DFT results

r2SCAN ΔSCF on r2SCAN+rVV10 geometries gives an O atom (in C4H13N2OZr; bonded to H and Zr; accepting an H bond from O) of the adsorbed product of the step O-Zr(NMe2)3* + H2O → O-Zr(NMe2)2(OH)* + HNMe2 (earlier: Zr(NMe2)4 binds at O-H and loses NMe2 as HNMe2) on hydroxylated hexagonal La<sub>2</sub>O<sub>3</sub>(0001) surface at a coverage of 10.0 OH nm⁻² (coverage 0.83 × 10¹⁴ cm⁻²) (remark: its lab check passed, but had no case like this; one of several forms of this termination; the surface is metastable, as it has a lower form; the substrate's O line converged slowly; the product may have lower forms; a little less sure, as it converged slowly) a core-level O 1s binding-energy shift (relative to the substrate's own line) of 2.21 eV and a final-state (screening) part of the O 1s shift (relative to the substrate's own line) of 1.67 eV.
LAK ΔSCF on r2SCAN geometries gives an O atom (neighbours Ga at 1.83 Å (which has 4 O), Ga at 1.84 Å (4 O), Zn at 2.08 Å (4 O); 2.72 Å from the defect) at interstitial H (charge -1; as H on metal; nearest metals Zn at 1.7 Å, Zn at 1.8 Å, Ga at 3.0 Å, Ga at 3.1 Å and Ga at 3.1 Å) in amorphous Ga-Zn oxide (Ga:Zn = 1:1) (remark: not checked against measurements; a learned potential made the glass; usually not the lowest form at this charge; without the cell's charged background, about 0.2 eV higher per unit of positive charge) a core-level O 1s binding-energy shift (relative to its element's mean in the defect-free film) of -0.60 eV.